Within r2SCAN+rVV10, the reaction SiCl4 → SiCl3* + Cl* (dissociative adsorption) on bare Si(100), with buckled dimers (p(2×2)) (lateral cell size 1.18 nm²) is found to have a zero-point correction to the activation barrier (from the adsorbed state) of -0.02 eV, a zero-point correction to the transition-state energy (relative to the separated reactants) of -0.01 eV, a zero-point correction to the adsorption energy before reaction of 0.01 eV and a zero-point correction to the reaction energy (from the separated reactants to the product) of 0.03 eV.
Within PBE0-D3(BJ)//ωB97X-D3(BJ), the F-loss channel forming GeFCl⁻ in DEA to gaseous GeF2Cl (remark: not checked against measurements) is found to have a thermochemical threshold energy at 0 K of 1.85 eV.
Within r2SCAN+rVV10, tetragonal P42/nmc ZrO2 with In and Ta substituting 3.12% and 3.12% of the cations, respectively (zero stress, one Zr30InTaO64 special quasirandom structure (SQS)) is found to have a volume per cation site of 33.62 Å³.
Within r2SCAN-D4//ωB97X-D3(BJ), the unimolecular decomposition of HfClBr2(g) to HfBr2(g) and Cl(g) (remark: not checked against measurements) is found to have a bond dissociation energy at 0 K of 5.40 eV.
An ordered monolayer of the phosphonic acid C7H9O3P (R-PO(OH)2 → RPO3H* + H*, R = benzyl, H* on a surface anion) on bare wurtzite ZnO(10-10) (packing density 2.39 molecules/nm², 2 per supercell) was studied in rev-vdW-DF2 (remark: this kind of calculation missed its lab check; such tilts were far too large; protons moved, so the layer isn't quite the equation's product), where its mean tilt of the tails from the surface normal equals 82.5 degrees.
A nearest-neighbor P_{Ge}–Sb_{Si} pair in zinc-blende Si0.5Ge0.5 (ordered alloy, lowest-energy configuration for each charge state) was studied in HSE (remark: not checked against measurements), where its relaxation volume (charge 0) equals 8.5 Å³, its slope of the formation energy with tensile biaxial strain in the (001) plane (charge 0) equals -59 meV/%, its slope of the formation energy with tensile strain under uniaxial stress along [110] (charge 0, minimum over orientations) equals -64 meV/% and its slope of the formation energy with tensile strain under uniaxial stress along [110] (charge 0, maximum over orientations) equals 7 meV/%.
The reaction O-H* + SiMe3(NC4H8) → O-SiMe3* + pyrrolidine (first ligand exchange) on α-cristobalite SiO2(101) with 4.9 single silanols per nm² (1.63 nm² cell) was studied in ωB97M-V//r2SCAN+rVV10 with a CCSD(T) cluster correction (remark: r2SCAN+rVV10 missed its lab check on barriers; a higher saddle may lie on the way; a lower path may exist; the by-product is still bonded), where its reverse barrier (from the adsorbed products) equals 0.03 eV.
adsorbed MoOI2 on Mo(110) with preadsorbed O at 10.7 atoms/nm² (lateral cell area: 1.12 nm²) was studied in rev-vdW-DF2 (remark: the layer rearranges into a higher form than its reference, and a lower one may exist; an adsorbed state may be short-lived; the layer has a lower arrangement that the search missed), where its shortest bond from adsorbate Mo to surface Mo equals 2.59 Å, its shortest bond from adsorbate I to surface Mo equals 2.96 Å, its shortest bond from adsorbate O to surface Mo equals 2.08 Å, its longest Mo-I bond length within the adsorbate equals 2.68 Å and its Mo-O bond length within the adsorbate equals 1.97 Å.
Within LDA on r2SCAN geometries, slip by 1/6[11-2] on (111) in AlAs (F-43m) (in the glide set, with 10×10²⁰ free electrons per cm³) (remark: not checked against measurements) is found to have a unstable stacking fault energy (relaxed only along the normal) of 1319 mJ/m² and a fault energy after the whole slip (relaxed only along the normal) of 47.6 mJ/m².
The point defect P_{Al} in corundum (Al2O3) (charge -3, spin 1/2, about C1 symmetry, nucleus: Al with 3 O at 1.79 Å, 2.31 Å from the atom with the most spin) was studied in HSE (remark: this charge is never the stable one; the isotropic part lacks core polarization), where its principal ²⁷Al hyperfine value (smallest in size) equals -24.1 MHz, its principal ²⁷Al hyperfine value (middle in size) equals -24.9 MHz and its principal ²⁷Al hyperfine value (largest in size) equals -25.7 MHz.
CH3CH2C* → CH3CHC* + H* on the Si-terminated Mo3Si(110) surface was studied in harmonic transition-state theory on rev-vdW-DF2 (remark: this method missed its lab check on barriers), where its log10 of the forward rate constant in s⁻¹ (200 °C) equals 8.3, its log10 of the forward rate constant in s⁻¹ (300 °C) equals 9.0, its log10 of the forward rate constant in s⁻¹ (400 °C) equals 9.5 and its log10 of the backward rate constant in s⁻¹ (300 °C, per site at unit coverages) equals 10.6.
Adsorbed atomic S on the (111) surface of Ni (Fm-3m) (unreconstructed, with the B step (close-packed, with a triangular microfacet), on the vicinal (332) surface with terraces 11.3 Å wide, one S per 7.3 Å of step) was studied in r2SCAN+rVV10 on rescaled PBEsol geometries (remark: not checked against measurements; a single point with large forces left, so relaxing it would change the energy), where its binding energy to the step (from its best terrace site to its best step site, positive if it gathers at steps) equals 0.36 eV, its change in the step energy per length (on moving the S from the terrace to the step) equals -49 meV/Å, its log10 of the ratio of its best step site's occupancy to its best terrace site's (dilute Boltzmann estimate at 25 °C) equals 6.1, its log10 of the ratio of its best step site's occupancy to its best terrace site's (dilute Boltzmann estimate at 200 °C) equals 3.8 and its log10 of the ratio of its best step site's occupancy to its best terrace site's (dilute Boltzmann estimate at 400 °C) equals 2.7.